Simulation summary

| Compound | Space group | Theory | Result |
|---|---|---|---|
| Na4RaSb2 | R-3m | r²SCAN+rVV10 | distance to the convex hull 4 meV/atom; cohesion energy 2.42 eV per atom; D<sub>calc</sub> 4.15 g/cm3; SOC-corrected formation energy -0.737 eV per atom |
| C<sub>10</sub>H<sub>12</sub>FeN<sub>6</sub>O<sub>2</sub>PdS<sub>4</sub> | P-1 | r²SCAN+rVV10 | mean atomic volume 12 Å³ per atom |
| Zn<sub>12</sub>CuPd<sub>3</sub> | P4/mmm | r²SCAN | reflectance at a wavelength of 450 nm 61 %; reflectance at a wavelength of 550 nm 67 %; reflectance at a wavelength of 633 nm 69 %; reflectance at a wavelength of 650 nm 70 % |
| Sb<sub>3</sub>SeI<sub>7</sub> | P3m1 | r²SCAN+rVV10 | main component V<sub>zz</sub> of the EFG tensor at Sb -5.61 ×10²¹ V/m²; quadrupole asymmetry parameter for antimony 0.11; Sb quadrupolar coupling magnitude 73.6 MHz; maximum antimony nuclear quadrupole resonance (NQR) frequency 22.0 MHz; main component V<sub>zz</sub> of the EFG tensor at Se -5.24 ×10²¹ V/m²; quadrupole asymmetry parameter for selenium 0.00 |
| Mg3Ag4 | R-3 | r²SCAN | wavelength of the dip in reflectivity 560 nm; reflectivity at the dip wavelength 61 % |
| Pu<sub>3</sub>PbTl<sub>4</sub>O<sub>12</sub> | Im-3m | r²SCAN | site-projected magnetic moment of Pu 1.96 μB |
| Sc3Zn | P63/mmc | r²SCAN | E<sub>form</sub> -0.1 eV per atom |
| InAgSeS | Cc | r²SCAN+rVV10 shifted to the HSE06 gap | theoretical absorption onset energy minus bandgap 0.11 eV; photon energy at which the direct absorption coefficient reaches 10 μm⁻¹ 2.58 eV; α<sub>dir</sub>(589 nm) 6.9 per μm; ideal solar cell efficiency η (thickness L = 0.5 μm, direct absorption) 30.3 % |
| Zr2Mn3Sn | P63/mmc | r²SCAN | largest sphere-integrated spin magnetisation 3.56 μB; min E(other magnetic orders) − min E(altermagnetic orders) -120 meV per magnetic atom |
| NaTl3Mo2O8 | P-3m1 | r²SCAN | electron band mass 2.20 m_0 |
| InTl<sub>2</sub>Rb<sub>3</sub>Cl<sub>6</sub> | C2/m | r²SCAN+rVV10 | mean Bader basin volume V<sub>Bader</sub> of Rb 28.3 Å3; mean Bader basin volume V<sub>Bader</sub> of Tl 33.1 Å3; mean Bader basin volume V<sub>Bader</sub> of In 32.2 Å3; mean Bader basin volume V<sub>Bader</sub> of Cl 36.2 Å3 |
| CuYSi | P-6m2 | r²SCAN | D(E<sub>F</sub>) 0.51 per eV per atom |